DFT results

At the PET-OMat-S (machine-learned potential) level, GaAl3PBi3 (space group Cm) shows a formation energy of -0.01 eV per atom. At the DSH level, CuAu-ordered Ga2AsP shows a computed band gap of 1.96 eV. Experiment gives GaP0.5As0.5 (alloy, F-43m) a band gap of 2.05 eV. At the HSE level, TiRu2CN2 (space group P-3m1) shows a lowest optical phonon at the zone centre (negative if imaginary) of -414.3 cm⁻¹. According to rMS-RPBEl, MgP2O6 (space group No. 12) has a formation energy of -2.06 eV per atom. At the r²SCAN level, Rh3La2Ge (space group No. 166) shows a lattice constant a of 5.729 Å, a lattice constant c of 12.01 Å, a density of 9.616 g/cm³ and a mean distance to the nearest neighbour of 2.709 Å. At the r²SCAN level, PtIrScMg (space group No. 216) shows a mean Fermi velocity of 4.705 10⁵ m/s, a shear modulus (Hill average) of 36.90 GPa, a Young's modulus (Hill average) of 102.7 GPa, an elastic constant C11 of 167.9 GPa, an elastic constant C12 of 151.5 GPa and an elastic constant C44 of 87.66 GPa. According to r²SCAN, Pb3MgS3Se (space group No. 160) has a lowest optical phonon at the zone centre (negative if imaginary) of 37.40 cm⁻¹. According to GGA-PBEsol, HfCrAg (space group P4/nmm) (on the lattice of HfNbAg) has a lowest optical phonon at the zone centre (negative if imaginary) of -36.70 cm⁻¹. At the SevenNet-0 (machine-learned potential) level, Pt5Mn (space group No. 65) shows a volume of 15.3 Å³ per atom. According to B1WC, AlCoVLi (space group No. 216) has a computed band gap of 0.99 eV. At the vdW-DF level, ZrCd2O4 (space group No. 74) shows a hole mass (harmonic mean over directions) of 1.574 m_e. At the GGA-PBEsol level, NiCaBN (space group No. 129) (remark: without LO-TO splitting) shows a highest zone-center phonon of 1249 cm⁻¹.